Calculated properties

Within PBEsol + SOC + Landauer transport, Si at the grain boundary of a Σ7 (321)[-111] symmetric tilt bicrystal of bcc W (sitting substitutionally on W positions, solute excess counted as 2.66 solute atoms per nm²) (remark: the same calculation in r2SCAN missed its lab check on pure metals' clean boundaries; may not be converged) is found to have a solute-induced increase in specific grain boundary resistance of 0.44 fΩ m², a Sharvin-corrected specific resistance of 1.72 fΩ m², an average reflection probability R of 57.2 % and a conductance per area from the Landauer formula of 0.3319 ×10¹⁵ S/m².